IrSiP in Pmn2$_{1}$, under biaxial strain of +1.5% in the (010) plane | HSEsol | theoretical E$_{g}$ 0.62 eV
lithium metaniobate (LiNbO$_{3}$) in P4mm | MS0 | theoretical E$_{g}$ 2.45 eV; vs measured: LiNbO3 (R3c): optical gap 3.81 eV (powder, direct allowed Tauc fit, UV-Visible Tauc plot)